First-principles data

CBrN (space group P4/nmm, no. 129); rVV10; volume: 22 Å3/atom